First-principles data

At the HSE06 on r2SCAN geometries level, a Zn atom (with a share of the trapped electrons; neighbours O at 1.92, 1.96 and 2.01 Å; nearest metal In at 2.63 Å; 2.15 Å from the defect) at an O vacancy holding one H (charge -1; as H on metal; the missing O was bonded to 2 In and 1 Zn; nearest metals In at 1.9 Å, Zn at 2.2 Å, In at 2.2 Å, Ga at 3.3 Å and Ga at 3.6 Å) in amorphous-phase InGaZnO4 (remark: such values missed their lab check; a learned potential made the glass; it may ionize in a larger cell; metals trap two of the electrons, and in HSE06 such forms are almost never as stable as charge +1; includes a lasting rearrangement of the glass) shows an electric quadrupole interaction constant C_Q(⁶⁷Zn) of -16.4 MHz and an electric field gradient asymmetry parameter of 0.62.